{"formula": "rhombohedral Y-Au-Al compound YAu2Al", "sg": "R-3m", "xc": "r2SCAN", "states at the Fermi level [per eV per atom]": 0.44}
{"formula": "orthorhombic Ni-Pt-Zn compound Ni4Pt3Zn", "sg": "Pmma", "xc": "r2SCAN", "states at the Fermi level [per eV per atom]": 0.75}
{"formula": "orthorhombic Mg-Zr-Ir compound MgZr2Ir2", "sg": "Immm", "xc": "r2SCAN", "states at the Fermi level [per eV per atom]": 0.72}
{"formula": "Ni2(SO4)3", "sg": "C2/c", "xc": "r²SCAN+U", "states at the Fermi level [per eV per atom]": 0.27}
{"formula": "Ta2GeB", "sg": "P63/mmc", "xc": "r2SCAN", "states at the Fermi level [per eV per atom]": 0.43}
{"formula": "tetragonal ThSbSe", "sg": "P4/nmm", "xc": "r²SCAN+rVV10", "states at the Fermi level [per eV per atom]": 0.43}
{"formula": "hexagonal potassium mercury arsenide KHgAs", "sg": "P6_3/mmc", "xc": "r²SCAN+rVV10", "states at the Fermi level [per eV per atom]": 0.032}
{"formula": "tetragonal Pd-Au-Zn compound Pd2AuZn9", "sg": "P4/mmm", "xc": "r2SCAN", "states at the Fermi level [per eV per atom]": 0.28}
{"formula": "orthorhombic Ta-V-W compound Ta5VW6", "sg": "Immm", "xc": "r2SCAN", "states at the Fermi level [per eV per atom]": 0.78}
{"formula": "Ba2GaSnN", "sg": "P21/m", "xc": "r²SCAN+rVV10", "states at the Fermi level [per eV per atom]": 0.066}
{"formula": "tetragonal Cr-Ru-Ga compound CrRuGa", "sg": "I4mm", "xc": "r2SCAN", "states at the Fermi level [per eV per atom]": 0.58}
{"formula": "tetragonal Y-Sc-Ag compound Y2ScAg", "sg": "P4mm", "xc": "r2SCAN", "states at the Fermi level [per eV per atom]": 0.95}
{"formula": "Hf6NiSb2", "sg": "P-62m", "xc": "r2SCAN", "states at the Fermi level [per eV per atom]": 0.54}
{"formula": "tetragonal Ca-In-Ga compound Ca3InGa2", "sg": "P4/mmm", "xc": "r2SCAN", "states at the Fermi level [per eV per atom]": 0.42}
{"formula": "Ta5Ga2Sn", "sg": "I4/mcm", "xc": "r2SCAN", "states at the Fermi level [per eV per atom]": 0.44}
{"formula": "tetragonal ordered Hf0.5Zr0.5CuGe2", "sg": "P4mm", "xc": "r2SCAN", "states at the Fermi level [per eV per atom]": 0.39}
{"formula": "monoclinic titanium niobium carbide TiNb2C3", "sg": "C2/m", "xc": "r2SCAN", "states at the Fermi level [per eV per atom]": 0.31}
{"formula": "Ba2Sr2Pt", "sg": "C2/m", "xc": "r²SCAN+rVV10", "states at the Fermi level [per eV per atom]": 0.60}
{"formula": "cubic V-Al compound VAl10", "sg": "Fd-3m", "xc": "r2SCAN", "states at the Fermi level [per eV per atom]": 0.40}
{"formula": "trigonal lanthanum europium palladium arsenide LaEuPd2As2", "sg": "P-3m1", "xc": "r2SCAN", "states at the Fermi level [per eV per atom]": 0.64}
{"formula": "cubic yttrium zirconium nitride YZr3N4", "sg": "Pm-3m", "xc": "r2SCAN", "states at the Fermi level [per eV per atom]": 0.28}
{"formula": "tetragonal Ni-Rh-Pd compound NiRhPd", "sg": "I4mm", "xc": "r2SCAN", "states at the Fermi level [per eV per atom]": 0.90}
{"formula": "monoclinic scandium niobium germanide Sc2Nb3Ge4", "sg": "P2_1/c", "xc": "r2SCAN", "states at the Fermi level [per eV per atom]": 0.43}
{"formula": "trigonal scandium zirconium tin nitride Sc3ZrSn2N2", "sg": "P3m1", "xc": "r2SCAN", "states at the Fermi level [per eV per atom]": 0.37}